First-principles data

SmAlH6 in R-3m, #166 by HSE06+D3 (remark: 4f moments left out) → magnetic moment per atom 0.00 μ_B/atom
LaNi4Rh in Cmmm, #65 by r2SCAN → magnetic moment per atom 0.37 μ_B/atom
LuRu6P4 in P-6m2 by r2SCAN → magnetic moment per atom 0.00 μ_B/atom
SbSe2 in C2/m by r2SCAN+rVV10 → magnetic moment per atom 0.00 μ_B/atom
Ba5Sb2O2 in P4/mmm, #123 by r2SCAN+rVV10 → magnetic moment per atom 0.00 μ_B/atom
Nb7B4C4 in Immm, #71 by r2SCAN → magnetic moment per atom 0.00 μ_B/atom
Sc2Si2O7 in P2_1/c, #14 by r2SCAN+rVV10 → magnetic moment per atom 0.00 μ_B/atom
Rh4Sn3As in Pm, #6 by r2SCAN → magnetic moment per atom 0.00 μ_B/atom